[transition-state theory on optB88-vdW//r2SCAN+rVV10] hydroxylated monoclinic HfO2(-111), with 2.3 terminal OH and 2.3 bridging OH per nm², reaction C4H9S* + H* → BuSH at a full inhibitor layer of butanethiol (bound by BuSH + OH* → C4H9S* + H2O; 3.8 per nm²), 1.31 nm² cell (remark: r2SCAN+rVV10 missed its lab check on layers' densities and losses; the saddle may be that of another motion): Arrhenius activation energy of the forward reaction (250 °C) = 0.71 eV, log10 of the rate constant of the forward reaction in s⁻¹ (250 °C) = 6.3, log10 of the reverse rate constant in s⁻¹ (250 °C) = 10.6
[transition-state theory on HSE06-D3(BJ)//r2SCAN+rVV10] amorphous Ta2O5 with 4.7 OH per nm², carrying the product of O-H* + MoO2Br2 → O-MoO2Br* + HBr, H2 adsorbed, 1.27 nm² cell, gas at 10 Pa (remark: not checked against measurements; one patch of a glass that a learned potential made; the precursor's own reaction is doubtful; the reference surface relaxed to a lower form; the slab has a lower form): log10 of the equilibrium fractional coverage by the intact molecule, ignoring reactions (250 °C) = -6.8
[HSE06-D3(BJ)//r2SCAN+rVV10] amorphous WO3 with 4.1 OH per nm² (a model of tungsten's native oxide), carrying the product of O-H* + Mo(MeCp)(CO)2(NO) → O-Mo(CO)2(NO)* + MeCpH, reaction Mo(CO)2(NO)* + H2 → Mo(CO)(NO)(H2)* + CO, 1.46 nm² cell (remark: not checked against measurements; one patch of a glass that a learned potential made; the precursor's own reaction is doubtful): reaction energy (from the separated reactants to the adsorbed products) = 1.06 eV, reaction energy (from the separated reactants to the separated products) = 1.27 eV, desorption energy of the gaseous product = 0.21 eV
[transition-state theory on HSE06-D3(BJ)//r2SCAN+rVV10] amorphous Al₂O₃ with 7.2 × 10¹⁴ F atoms/cm², bis(ethylbenzene)molybdenum adsorbed, slab cell with a surface area of 2.22 nm² (remark: not checked against measurements; a structure isn't fully relaxed; one patch of a glass that a learned potential made; the slab has a lower form): Arrhenius activation energy of molecular desorption (250 °C) = 1.28 eV, log10 of the rate constant of molecular desorption in s⁻¹ (150 °C) = 3.1, log10 of the rate constant of molecular desorption in s⁻¹ (250 °C) = 6.0, log10 of the rate constant of molecular desorption in s⁻¹ (350 °C) = 8.0, log10 of the rate constant of molecular desorption in s⁻¹ (450 °C) = 9.4
[HSE06-D3(BJ)//r2SCAN+rVV10] hydroxylated monoclinic ZrO2(-111), with 4.5 bridging OH per nm², reaction O-H* + Ru(cymene)(chd) → O-Ru(cymene)(chd·H)* (Ru(cymene)(chd) = (1,3-cyclohexadiene)(p-cymene)ruthenium), 1.33 nm² cell (remark: r2SCAN+rVV10 missed its lab check on barriers; a lower path may exist; the saddle may be that of another motion): activation barrier (from the adsorbed state) = 1.22 eV, transition-state energy (relative to the separated reactants) = -0.26 eV
[r2SCAN+rVV10] pristine Cu(111), (cyclopentadienyl)trimethoxohafnium adsorbed on a full inhibitor layer of butanethiol (bound by BuSH → C4H9S* + ½ H2; 6.1 per nm²), slab cell with a surface area of 1.48 nm²: shortest distance from the molecule's H to an inhibitor's H = 2.31 Å, height of the precursor's Hf above the undisturbed layer's top heavy atom = 3.9 Å, net Bader charge of the adsorbed molecule = 0.00 e
[optB88-vdW//r2SCAN+rVV10] amorphous Si3N4 with 4.3 NH2 and 4.3 NH per nm², reaction Mo(CO)6 → Mo(CO)5* + CO at a full inhibitor layer of octylphosphonic acid (bound by OctPO3H2 + NH2* → PC8H18O3* + NH3; 4.3 per nm²), 1.16 nm² cell (remark: not checked against measurements; from a constrained structure, not a true saddle; its edge-sharing tetrahedra may be unusually reactive; one patch of a glass that a learned potential made; other bonds change too; the slab has a lower form): transition-state energy (relative to the separated reactants) = 8.27 eV, activation barrier (from the adsorbed state) = 8.90 eV, shift of the transition-state energy by the inhibitor (inhibited less uninhibited surface, each at its best site) = 7.84 eV
[transition-state theory on rev-vdW-DF2//r2SCAN+rVV10] pristine Ru(0001), reaction [C8H17O3P]H* + HfCp(NMe2)3 → [C8H17O3P]Hf(C5H5)(NMe2)2* + HNMe2 (HfCp(NMe2)3 = (cyclopentadienyl)tris(dimethylamido)hafnium) at a full inhibitor layer of octylphosphonic acid (bound by OctPO3H2 → PC8H18O3* + ½ H2; 5.7 per nm²), less one molecule per cell,, 1.57 nm² slab cell, gas phase at 10 Pa (remark: not checked against measurements; from a constrained structure, not a true saddle; the reference layer relaxed to a lower form; with estimated vibrations): Arrhenius activation energy of the reaction from the adsorbed state (250 °C) = 7.19 eV, log10 of the rate constant of the reaction from the adsorbed state in s⁻¹ (250 °C) = -60.9, log10 of the reaction probability per collision (250 °C) = -74.8
[transition-state theory on optB88-vdW//r2SCAN+rVV10] Mo(110), with half a layer of O in threefold hollows (2×1), tetrakis(dimethylamido)hafnium adsorbed on a full inhibitor layer of aniline (bound by aniline → C6H6N* + ½ H2; 3.9 per nm²), 1.82 nm² cell (remark: not checked against measurements; with estimated vibrations): Arrhenius activation energy of molecular desorption (250 °C) = 0.87 eV, log10 of the rate constant of molecular desorption in s⁻¹ (150 °C) = 8.8, log10 of the rate constant of molecular desorption in s⁻¹ (250 °C) = 10.8, log10 of the rate constant of molecular desorption in s⁻¹ (350 °C) = 12.1
[transition-state theory on rev-vdW-DF2//r2SCAN+rVV10] wurtzite CoO(0001) with 5.7 bridging OH per nm² (a model of native cobalt oxide), reaction C3H9OSi* + H* → C3H10OSi at a full inhibitor layer of (dimethylamino)trimethylsilane (bound by SiMe3(NMe2) + H* → SiC3H9* + C2H7N; 2.8 per nm²), slab cell with a surface area of 1.40 nm² (remark: r2SCAN+rVV10 missed its lab check on layers' densities and losses; this method nearly closes the oxide's gap): Arrhenius activation energy of desorption of the gaseous product (250 °C) = 0.75 eV, log10 of the rate constant of desorption of the gaseous product in s⁻¹ (250 °C) = 10.4
[r2SCAN+rVV10] bare W(110), reaction [C4H9S]* + HfCp2Me2 → Me* + [C4H9S]Hf(C5H5)2Me (HfCp2Me2 = bis(cyclopentadienyl)dimethylhafnium) at a full inhibitor layer of butanethiol (bound by BuSH → C4H9S* + ½ H2; 6.1 per nm²), less one molecule per cell,, 1.48 nm² cell (remark: not checked against measurements; from a constrained structure, not a true saddle; the reference layer relaxed to a lower form): transition-state energy (relative to the separated reactants) = 4.27 eV, activation barrier (from the adsorbed state) = 4.85 eV
[r2SCAN+rVV10] pristine Ta(110), reaction SiMe3(NMe2) → C5H14NSi* + H* (by C-H scission; SiMe3(NMe2) = (dimethylamino)trimethylsilane), slab cell with a surface area of 1.23 nm²: Bader charge of the reacting Ta atom at the transition state = 0.05 e, Bader charge of the reacting C atom at the transition state = -1.02 e, Bader charge of the reacting H atom at the transition state = -0.20 e
[transition-state theory on r2SCAN+rVV10] clean NiSi(010) (Pnma setting, b the shortest axis), tetrakis(dimethylamido)hafnium adsorbed on a full inhibitor layer of butanethiol (bound by BuSH → C4H9S* + H*; 4.4 per nm²), 1.13 nm² slab cell, gas phase at 10 Pa (remark: not checked against measurements; crowded by its periodic images; the slab has a lower form; with estimated vibrations): log10 of the equilibrium fractional coverage by the intact molecule, ignoring reactions (250 °C) = -8.7
[transition-state theory on optB88-vdW//r2SCAN+rVV10] bare Co(0001), reaction Ru(tmm)(CO)3 → Ru(tmm)(CO)2* + CO* (Ru(tmm)(CO)3 = tricarbonyl(trimethylenemethane)ruthenium) at a full inhibitor layer of butanal (bound by butanal → C4H7O* + ½ H2; 6.1 per nm²), 1.47 nm² cell, gas at 10 Pa (remark: not checked against measurements; from a constrained structure, not a true saddle; the final products' energy is unknown; the inhibitors move aside, over an unknown barrier; with estimated vibrations): log10 of the net rate per site in s⁻¹, ignoring competing reactions (150 °C) = -68.4, log10 of the net rate per site in s⁻¹, ignoring competing reactions (250 °C) = -55.5, log10 of the net rate per site in s⁻¹, ignoring competing reactions (350 °C) = -46.8
[r2SCAN+rVV10] clean TiN(100), reaction MoCl5 → MoCl4* + Cl* at a full inhibitor layer of benzaldehyde (bound by benzaldehyde → benzaldehyde*; 2.2 per nm²), less one molecule per cell,, slab cell with a surface area of 1.78 nm² (remark: an unconfirmed saddle; other bonds change too; the inhibitors move aside, over an unknown barrier): reacting Mo-Cl distance at the transition state = 3.42 Å, reacting Cl-Ti distance at the transition state = 2.47 Å
[transition-state theory on rev-vdW-DF2//r2SCAN+rVV10] hydroxylated (0001) surface of hexagonal La₂O₃ with 10.0 OH groups per nm², MoCl5 adsorbed on a full inhibitor layer of aniline (bound by aniline + OH* → C6H6N* + H2O; 3.3 per nm²), less one molecule per cell,, slab cell with a surface area of 1.20 nm² (remark: not checked against measurements; the adsorbed precursor is ionized, so this holds only at about one per cell; the slab has a lower form; the surface has many forms, and lower ones may exist; with estimated vibrations): Arrhenius activation energy of molecular desorption (400 °C) = 0.91 eV, log10 of the rate constant of molecular desorption in s⁻¹ (250 °C) = 7.7, log10 of the rate constant of molecular desorption in s⁻¹ (400 °C) = 9.7, log10 of the rate constant of molecular desorption in s⁻¹ (550 °C) = 10.9